DFT results

According to r2SCAN+U, AgMnO₃ (space group P4/mbm) has a largest sphere-integrated spin magnetisation of 2.63 Bohr magnetons and a relative energy of the lowest-lying non-altermagnetic spin structure (lowest altermagnet taken as zero) of -212 meV per magnetic atom.